DFT results

sodium ruthenium iridium germanide Na4RuIr3Ge4 (No. 6)
functional: r²SCAN
formation energy per atom: -0.27 eV per atom

CoGaSn (R-3m), (0001) surface, no spin
functional: r²SCAN
work function Φ: 4.53 eV